Calculated properties

Na4CaFe3(PO4)4 (P-1) | r²SCAN+U, with HSE06's ε∞ | highest vibration at Γ, with the longitudinal shift: 1157 cm⁻¹ | polar coupling factor 1/ε∞ − 1/ε0: 0.275
Cu1 Li2 O4 Ti1 (#12) | r²SCAN+U, with HSE06's ε∞ | highest vibration at Γ, with the longitudinal shift: 743 cm⁻¹ | static birefringence: 6.00
Co1 O8 Ta2 Ti1 (#65) | r²SCAN+U, with HSE06's ε∞ | highest vibration at Γ, with the longitudinal shift: 851 cm⁻¹
Ca4 Cr1 O12 V3 (#2) | r²SCAN+U, with HSE06's ε∞ | highest vibration at Γ, with the longitudinal shift: 818 cm⁻¹ | largest principal refractive index: 2.50
Al1 Gd2 O7 Sb1 (#74) | r²SCAN, with HSE06's ε∞ | highest vibration at Γ, with the longitudinal shift: 770 cm⁻¹
ordered La$_2$Gd$_2$Cu$_2$Zr$_{0.5}$Ti$_{0.5}$O$_{10}$ (#2) | r²SCAN+U, with HSE06's ε∞ | highest vibration at Γ, with the longitudinal shift: 764 cm⁻¹ | largest principal refractive index: 2.23
Gd5 O12 Sc3 (#2) | r²SCAN, with HSE06's ε∞ | highest vibration at Γ, with the longitudinal shift: 683 cm⁻¹
MgFeP2O7 (P-1) | r²SCAN+U, with HSE06's ε∞ | highest vibration at Γ, with the longitudinal shift: 1249 cm⁻¹ | polar coupling factor 1/ε∞ − 1/ε0: 0.219
Mg1 Ni1 O7 P2 (#5) | r²SCAN+U, with HSE06's ε∞ | highest vibration at Γ, with the longitudinal shift: 1242 cm⁻¹
AlW3O8 (P-1) | r²SCAN+U, with PBEsol+U's ε∞ | highest vibration at Γ, with the longitudinal shift: 842 cm⁻¹ | largest principal refractive index: 2.47
Mn1 O4 Ti1 (#26) | r²SCAN+U, with HSE06's ε∞ | highest vibration at Γ, with the longitudinal shift: 824 cm⁻¹ | static birefringence: 3.31
Ca1 F5 Fe1 (#15) | r²SCAN+U, with HSE06's ε∞ | highest vibration at Γ, with the longitudinal shift: 681 cm⁻¹ | static birefringence: 0.54
Cu1 O3 Ti1 (#9) | r²SCAN+U, with HSE06's ε∞ | highest vibration at Γ, with the longitudinal shift: 812 cm⁻¹ | static birefringence: 1.20
Ca4CrTiV2O12 (P-1) | r²SCAN+U, with HSE06's ε∞ | highest vibration at Γ, with the longitudinal shift: 815 cm⁻¹ | largest principal refractive index: 2.40
NaFePO4 (Pna21) | r²SCAN+U, with HSE06's ε∞ | highest vibration at Γ, with the longitudinal shift: 1152 cm⁻¹ | polar coupling factor 1/ε∞ − 1/ε0: 0.254
Mg1 Ni1 O2 (#123) | r²SCAN+U, with HSE06's ε∞ | highest vibration at Γ, with the longitudinal shift: 663 cm⁻¹
Ge1 Mn2 O12 Ti3 (#65) | r²SCAN+U, with PBEsol+U's ε∞ | highest vibration at Γ, with the longitudinal shift: 809 cm⁻¹ | static birefringence: 2.11
Co1 Nb2 O8 Ti1 (#5) | r²SCAN+U, with HSE06's ε∞ | highest vibration at Γ, with the longitudinal shift: 862 cm⁻¹ | static birefringence: 5.48
Ni1 O6 V2 (#12) | r²SCAN+U, with HSE06's ε∞ | highest vibration at Γ, with the longitudinal shift: 1004 cm⁻¹ | static birefringence: 1.38
Cu(BF4)F (Pnma) | r²SCAN+U+rVV10, with HSE06's ε∞ | highest vibration at Γ, with the longitudinal shift: 1168 cm⁻¹
FeB4O7 (Cmcm) | r²SCAN+U, with HSE06's ε∞ | highest vibration at Γ, with the longitudinal shift: 1355 cm⁻¹
ordered La$_2$NiZr$_{0.5}$Ti$_{0.5}$O$_6$ (#2) | r²SCAN+U, with HSE06's ε∞ | highest vibration at Γ, with the longitudinal shift: 752 cm⁻¹
AlCrO2(OH)2 (Pm) | r²SCAN+U, with HSE06's ε∞ | highest vibration at Γ, with the longitudinal shift: 2811 cm⁻¹
Cu1 Gd1 La1 O6 Ti1 (#4) | r²SCAN+U, with HSE06's ε∞ | highest vibration at Γ, with the longitudinal shift: 749 cm⁻¹ | largest principal refractive index: 2.25